{"compound": "(101)-oriented alpha-cristobalite SiO2 with 4.9 Q3 Si-OH surface sites per nm²", "system": "band of the O-H stretch of hydrogen-bonded OH bonded to Si (one mode per cell) at the reacting site before the step O-HfCl3* + NH3 → O-HfCl2(NH2)* + HCl (earlier: HfCl4 binds at O-H and loses Cl as HCl), in-plane cell area of 1.6 nm²", "method": "DFT-PBEsol", "remark": "not checked against measurements", "IR intensity per cell with the field normal to the surface [km/mol]": 140}